Within DFT-r2SCAN, orthorhombic RhPd5Au3 in Imm2 is found to have a volume of 16 Å³ per atom.
Within DFT-r2SCAN, monoclinic TaAs2 in C2/m is found to have a volume of 18 Å³ per atom.
monoclinic Zn2SnSe2S2 in P2 was studied in DFT-HSE06, where its volume equals 24 Å³ per atom.
Within r2SCAN+SOC, orthorhombic ZrAgAl in Cmcm is found to have a volume of 18 Å³ per atom.
Within DFT-r2SCAN, orthorhombic CaCoO2 in Cmmm is found to have a volume of 12 Å³ per atom.
orthorhombic Ni6In2Sn3Sb in Pmm2 was studied in DFT (LDA), where its volume equals 16 Å³ per atom.
monoclinic ZrSeTe in P21/m was studied in rVV10, where its volume equals 29 Å³ per atom.
Within r2SCAN+D3(BJ), monoclinic TaPt2Se4STe in Cm is found to have a volume of 22 Å³ per atom.
HfTi3Cr2Si4 in Amm2 was studied in SevenNet-0 (machine-learned potential), where its volume equals 15 Å³ per atom.
orthorhombic ZrNiB4 in Cmmm was studied in PET-OMat-S (machine-learned potential), where its volume equals 9 Å³ per atom.
Within SevenNet-0+D3(BJ) (machine-learned potential), triclinic Cs2Li2SiO4 in P-1 is found to have a volume of 16 Å³ per atom.
Y4SnSbS2 in P2/m was studied in DFT-HSE06, where its volume equals 25 Å³ per atom.